Computed values

At the transition-state theory on rev-vdW-DF2//r2SCAN+rVV10 level, the reaction H* + H* → H2(g) (recombinative desorption) at neighbouring atoms of two dimers in one row (Ge-H and Ge-H) on otherwise bare Si(001)-(2×1) (in-plane supercell area 2.36 nm²) (remark: r2SCAN+rVV10 missed its lab check on barriers; a state with two lone dangling bonds may have a lower, spin-polarized form) shows a log10 k (k in s⁻¹) at 400 °C of 3.3, a log10 k (k in s⁻¹) at 600 °C of 5.6, a log10 k (k in s⁻¹) at 800 °C of 7.0 and a log10 k (k in s⁻¹) at 1000 °C of 8.0.

According to transition-state theory on HSE06-D3(BJ)//r2SCAN+rVV10 with a ωB97M-V cluster correction, the reaction CH3* + H* → CH4(g) (recombinative desorption) at two neighbouring atoms of a step's edge (Si-CH3 and Si-H) on stepped Si(001)-(2×1) with nonrebonded SB steps, H-terminated except at the reaction site (in-plane supercell area 4.73 nm²) (remark: r2SCAN+rVV10 missed its lab check on barriers; a spin crossing wasn't calculated; a state with two lone dangling bonds may have a lower, spin-polarized form) has a log10 k (k in s⁻¹) at 400 °C of -10.7, a log10 k (k in s⁻¹) at 600 °C of -5.3, a log10 k (k in s⁻¹) at 800 °C of -1.8 and a log10 k (k in s⁻¹) at 1000 °C of 0.5.

According to transition-state theory on ωB97M-V//r2SCAN+rVV10 with a CCSD(T) cluster correction, the reaction O-H* + AlMe2(OiPr) → O-AlMe(OiPr)* + CH4 (first ligand exchange) on α-cristobalite SiO₂(101) terminated by 4.9 non-geminal single silanol groups per nm² (in-plane supercell area 1.63 nm²) (remark: r2SCAN+rVV10 missed its lab check on barriers) has a log10[k(100 °C)/s⁻¹], starting from the adsorbed state of 5.3, a log10[k(200 °C)/s⁻¹], starting from the adsorbed state of 7.0, a log10[k(300 °C)/s⁻¹], starting from the adsorbed state of 8.2 and a log10[k(400 °C)/s⁻¹], starting from the adsorbed state of 9.0.